SG4 gives the (110) facet of monoclinic TiNb₂C₂ (C2/c, No. 15) (film thickness 17.8 Å) (remark: doubtful: it includes the strain energy of another functional's geometry) an E_surf of 3.49 J/m^2.

r²SCAN+D3(BJ) gives the (110) surface of TiPdSi (Pnma) (4.8 Å film) (remark: doubtful: it includes the strain energy of another functional's geometry) an E_surf of 2.47 J/m^2.